First-principles data

formula  symmetry  functional  calculated band gap [eV]
Ba2Mg12Si7  P-6  HSE06  0.18
ZnAs$_2$F$_8$  C2/c  HSE06  6.43